DFT results

a free-standing (100) film of 8 cation layers cut from tetragonal (P42/nmc) Hf0.5Zr0.5O2, indexed on a 3.6 × 3.6 × 5.2 Å cell, Hf and Zr in alternate planes, with 3 × (O replaced by NH) on each face per 37 Å² cell
functional: r2SCAN+rVV10
remark: not checked against measurements; the bare film is only metastable; it may have no barrier to the lower form; sensitive to the arrangement of H; only metastable
IE shift vs. bare film (from bulk E_v, avg. of both faces): -1.74 eV